DFT results

| compound | case | theory | remark | result |
|---|---|---|---|---|
| interstitial H in a-InGaZnO4 at a reduced density of 5.53 g/cm³ | 168-atom sample no. 8, Fermi level at the conduction band minimum, against ½H2 | r2SCAN | a learned potential made the glass; not checked against measurements | E_f at the most stable site (q = +1) -1.16 eV; formation energy E_f at the most favorable site for charge -1, with the -1 state restricted to the hydride 0.62 eV |
| Sn-doped GaN (P63mc, 1.39% of Ga sites substituted, 6.1×10²⁰ cm⁻³) | periodic array of neutral dopants, at the undoped r2SCAN lattice, no spin-orbit coupling | TASK on r²SCAN geometries | not checked against measurements | electron Fermi energy referenced to the conduction band edge 0.883 eV |
| (32-53) twin boundary in A3 Ru | - | RPBE | the same calculation in r2SCAN missed its lab check | grain boundary energy per unit area 1.938 J/m2 |
| charge-compensated Y/Ti co-doped polar orthorhombic Hf0.5Zr0.5O2 (Pca2_1) with Y on 6.25% and Ti on 3.12% of cation sites and vacancies on 1.56% of O sites | stress-free, one quasi-random Zr15Hf14Y2TiO63 cell | PBEsol | not checked against measurements | one third of the trace of the optical dielectric tensor 5.30 |